Simulation summary

Q: What does r2SCAN+rVV10 give for KPmIn2I6 (space group R3)?
A: The E(VB) − E(VB−1) is 0.55 eV.

Q: What does r²SCAN give for KDySiS4 (space group P21)?
A: The E(VB) − E(VB−1) is 0.02 eV.